Computed values

non-plasma ALD of iridium on (111)-oriented iridium from [Ir(η⁵-C5H4Me)(η⁴-1,5-C8H12)] with O2 and then H2 as co-reactants, doses: 10 Pa for 2 s then 100 Pa for 10 s then 100 Pa for 10 s, with 5 s purges, cod: 1,5-cyclooctadiene | a mean-field microkinetic model on r2SCAN+rVV10//rev-vdW-DF2 (worse than guessing on published processes) (remark: this model missed its lab check; the model has no sink for the precursor's carbon, so any that stays limits growth) | bottom of the ALD process temperature window, scan of 50–400 °C: 275 °C
thermal ALD of ruthenium on Ru(0001) with RuF5 as the precursor, followed by NH3 and then H2, doses: 10 Pa for 2 s then 100 Pa for 10 s then 100 Pa for 10 s, with 5 s purges | a mean-field microkinetic model on r2SCAN+rVV10//rev-vdW-DF2 (worse than guessing on published processes) (remark: this model missed its lab check; the window has gaps) | bottom of the ALD process temperature window, scan of 50–400 °C: 75 °C | upper temperature limit of the ALD window (scanned from 50 to 400 °C): 400 °C
thermal ALD of RhSi on Si-terminated MnP-type RhSi(011) (axes b < a < c) from [RhCl(CO)2]2, then SiH4, then H2, doses: 10 Pa for 2 s then 100 Pa for 10 s then 100 Pa for 10 s, with 5 s purges | a mean-field microkinetic model on RPBE//rev-vdW-DF2 (worse than guessing on published processes) (remark: this model missed its lab check; growth from the precursor alone may be false; the model has no sink for the precursor's carbon, so any that stays limits growth; some by-products' volatility is assumed; saturation is unsure, as dense layers rebuild the surface; a dose's limit may be the assumed depth at some temperatures) | bottom of the ALD process temperature window, scan of 50–400 °C: 100 °C
thermal ALD of Mo on Mo(110) from Mo(CH2CHCH2)4, then H2O2, doses: 10 Pa for 2 s then 100 Pa for 10 s, with 5 s purges | a mean-field microkinetic model on optB88-vdW//rev-vdW-DF2 (worse than guessing on published processes) (remark: this model missed its lab check; the precursor already loosens a ligand as it lands; the model has no sink for the precursor's carbon, so any that stays limits growth; saturation is unsure, as dense layers rebuild the surface) | bottom of the ALD process temperature window, scan of 50–400 °C: 400 °C